DD-PBE0 predicts that Y substituting for Al at the (01-12) twin boundary in corundum Al2O3 (in charge state 0, with 0.98 nm² of boundary area per solute atom) (remark: not checked against measurements) has a segregation energy from a substitutional site in bulk Al2O3 (negative if bound) (most stable site) of -1.26 eV.